Crystal, System, Functional, Remark, Mean Bader charge of the Si bonded to it (before the kick) [e]
(111)-oriented Si slab terminated with one H per top atom and then given 2.6 I-for-H substitutions per nm², "recoil ejection of I from the surface, outermost I atom with 1 I-Si bond to the surface, recoil along the outward surface normal, 1.15 nm² cell, 0 K", DFT (r2SCAN), Bader's method divides the host's own bonds unreliably, 0.26